Computed values

Zn$_{3}$Co$_{3}$Mn$_{2}$ (Pmmm, #47)
functional: DFT (r2SCAN)
electrons per atom (filled shells, Mn 3d): 5.8
band centre from the Fermi level (filled shells, Mn 3d): -2.60 eV
electrons per atom (filled shells, Co 3d): 7.9
band centre from the Fermi level (filled shells, Co 3d): -2.34 eV
electrons per atom (filled shells, Zn 3d): 9.9
band centre from the Fermi level (filled shells, Zn 3d): -7.53 eV

Ta2FeSi2 (C2/m)
functional: DFT (r2SCAN)
electrons per atom (filled shells, Ta 5d): 4.2
band centre from the Fermi level (filled shells, Ta 5d): -2.93 eV
electrons per atom (filled shells, Fe 3d): 7.1
band centre from the Fermi level (filled shells, Fe 3d): -2.13 eV
electrons per atom (filled shells, Si 3p): 2.9
band centre from the Fermi level (filled shells, Si 3p): -4.47 eV

Y2Ni4Sn3 (Cmce)
functional: DFT (r2SCAN)
electrons per atom (filled shells, Sn 5p): 3.0
band centre from the Fermi level (filled shells, Sn 5p): -3.55 eV

MgMn$_{2}$Fe$_{2}$P$_{4}$O$_{16}$ (P1, #1)
functional: r2SCAN+U
electrons per atom (filled shells, O 2p): 5.1
band centre from the valence band top (filled shells, O 2p): -4.65 eV